Calculated properties

With DFT (LDA), we obtain for a bilayer of PtSSe (S-Pt-Se from the bottom) on GaS in AbbA BaC stacking (sites lettered from the bottom, anions in capitals, strained to a common lattice) (remark: not checked against measurements) a d_int (distance between the layers' facing atomic planes) of 2.933 Å, a Δφ (electrostatic potential in vacuum, above minus below) of 544.4 mV, an in-plane rigid-layer mode frequency of 15.4 cm-1 and a rigid-layer LBM frequency of 30.8 cm-1.
With DFT (LDA), we obtain for a 0°-aligned MgCl2-on-SnS2 heterobilayer in the AbC AbC registry (anion positions in capital letters, lowest plane first, strained to remove the lattice mismatch) (remark: not checked against measurements) a d_int (distance between the layers' facing atomic planes) of 2.969 Å, a Δφ (electrostatic potential in vacuum, above minus below) of 140.5 mV, an in-plane rigid-layer mode frequency of 19.4 cm-1 and a rigid-layer LBM frequency of 37.7 cm-1.
With optB86b-vdW, we obtain for a bilayer of α-In2Se3-type In2Te3 (fourfold side down) in AbBcA BaAcB stacking (stacking sequence read from the bottom up, capital letters denote anions) (remark: not checked against measurements; rough, as the gap is nearly or fully closed; a layer's own planes slip at some shifts, so it may keep its form only by symmetry; sensitive to the choice of valence shells) a d_int (distance between the layers' facing atomic planes) of 3.145 Å.
With DFT (LDA), we obtain for a bilayer of HfSSe (S-Hf-Se from the bottom) on HfSe2 in AbC AcB stacking (sites lettered from the bottom, anions in capitals, strained to a common lattice) (remark: not checked against measurements; rough, as the gap is nearly or fully closed) a d_int (distance between the layers' facing atomic planes) of 2.937 Å, a Δφ (electrostatic potential in vacuum, above minus below) of 25.1 mV, an in-plane rigid-layer mode frequency of 11.7 cm-1 and a rigid-layer LBM frequency of 28.7 cm-1.
Calculations on a bilayer of GaSe-type GaInS2 (S-In-Ga-S from the bottom) on HfSe2 in AbC AbbA stacking (anion positions in capital letters, lowest plane first, strained to remove the lattice mismatch) with DFT (LDA) (remark: not checked against measurements) yield a d_int (distance between the layers' facing atomic planes) of 2.829 Å, a Δφ (electrostatic potential in vacuum, above minus below) of 373.0 mV, an in-plane rigid-layer mode frequency of 17.1 cm-1 and a rigid-layer LBM frequency of 29.9 cm-1.
With rev-vdW-DF2, we obtain for a bilayer of boron phosphide on MoSSe (Se-Mo-S from the bottom) in AbA Bc stacking (sites lettered from the bottom, anions in capitals, strained to a common lattice) (remark: not checked against measurements; sensitive to the choice of valence shells) a d_int (distance between the layers' facing atomic planes) of 3.262 Å.
With DFT (LDA), we obtain for a bilayer of BiTeCl (Te-Bi-Cl from the bottom) on BiTeCl (Cl-Bi-Te from the bottom) in AcB CbA stacking (stacking sequence read from the bottom up, capital letters denote anions) (remark: not checked against measurements) a d_int (distance between the layers' facing atomic planes) of 3.106 Å, an in-plane rigid-layer mode frequency of 12.9 cm-1 and a rigid-layer LBM frequency of 27.3 cm-1.
With r²SCAN+rVV10, we obtain for a bilayer of PtSSe (S-Pt-Se from the bottom) on PtSSe (Se-Pt-S from the bottom) in AcB CaB stacking (stacking sequence read from the bottom up, capital letters denote anions) (remark: not checked against measurements) a d_int (distance between the layers' facing atomic planes) of 2.822 Å, a Δφ (electrostatic potential in vacuum, above minus below) of -96.5 mV, an in-plane rigid-layer mode frequency of 18.6 cm-1, a rigid-layer LBM frequency of 28.4 cm-1, a site-averaged interlayer electrostatic potential difference φ_upper − φ_lower of -88.2 mV and a net electron gain of the top layer from the bottom layer of 3.51 ×10¹² cm⁻².
With DFT (LDA), we obtain for a bilayer of BiTeBr (Br-Bi-Te from the bottom) on BiTeBr (Te-Bi-Br from the bottom) in AbC AcB stacking (stacking sequence read from the bottom up, capital letters denote anions) (remark: not checked against measurements) a d_int (distance between the layers' facing atomic planes) of 2.768 Å, a Δφ (electrostatic potential in vacuum, above minus below) of -14.9 mV, an in-plane rigid-layer mode frequency of 13.2 cm-1, a rigid-layer LBM frequency of 23.7 cm-1 and a site-averaged interlayer electrostatic potential difference φ_upper − φ_lower of -16.8 mV.
Calculations on an antiparallel bilayer of Sb2Te3 in AbCaB CbAcB stacking (sites lettered from the bottom, anions in capitals) with optB86b-vdW (remark: not checked against measurements; sensitive to the choice of valence shells) yield a d_int (distance between the layers' facing atomic planes) of 2.899 Å.
Calculations on a bilayer of GaSe-type Ga2SeTe (Se-Ga-Ga-Te from the bottom) in AbbA BaaB stacking (sites lettered from the bottom, anions in capitals) with optB86b-vdW (remark: not checked against measurements; sensitive to the choice of valence shells) yield a d_int (distance between the layers' facing atomic planes) of 3.348 Å.
With DFT (LDA), we obtain for a bilayer of GaSe-type GaInS2 (S-Ga-In-S from the bottom) on SnS2 in AbC AccA stacking (anion positions in capital letters, lowest plane first, strained to remove the lattice mismatch) (remark: not checked against measurements) a d_int (distance between the layers' facing atomic planes) of 2.895 Å, a Δφ (electrostatic potential in vacuum, above minus below) of -308.4 mV, an in-plane rigid-layer mode frequency of 18.4 cm-1 and a rigid-layer LBM frequency of 31.9 cm-1.
Calculations on an AbbA BaC-stacked antiparallel bilayer of CdI2-type ZnBr2 on GaSe (anion positions in capital letters, lowest plane first, strained to remove the lattice mismatch) with optB86b-vdW (remark: not checked against measurements; sensitive to the choice of valence shells) yield a d_int (distance between the layers' facing atomic planes) of 3.265 Å.
Calculations on a bilayer of SnSSe (Se-Sn-S from the bottom) on HfSe2 in AbC AbC stacking (sites lettered from the bottom, anions in capitals, strained to a common lattice) with r²SCAN+rVV10 (remark: not checked against measurements) yield a d_int (distance between the layers' facing atomic planes) of 3.149 Å, a Δφ (electrostatic potential in vacuum, above minus below) of -308.1 mV, an in-plane rigid-layer mode frequency of 14.9 cm-1, a rigid-layer LBM frequency of 28.1 cm-1 and a net electron gain of the top layer from the bottom layer of 0.78 ×10¹² cm⁻².
With optB86b-vdW, we obtain for a bilayer of GaSe-type Ga2SSe (Se-Ga-Ga-S from the bottom) on GaSe in AbbA BaaB stacking (sites lettered from the bottom, anions in capitals, strained to a common lattice) (remark: not checked against measurements; sensitive to the choice of valence shells) a d_int (distance between the layers' facing atomic planes) of 3.260 Å.
Calculations on a bilayer of GaSe-type GaInS2 (S-In-Ga-S from the bottom) on ZrS2 in AbC AbbA stacking (anion positions in capital letters, lowest plane first, strained to remove the lattice mismatch) with DFT (LDA) (remark: not checked against measurements) yield a d_int (distance between the layers' facing atomic planes) of 2.784 Å, a Δφ (electrostatic potential in vacuum, above minus below) of 433.2 mV, an in-plane rigid-layer mode frequency of 19.5 cm-1 and a rigid-layer LBM frequency of 36.6 cm-1.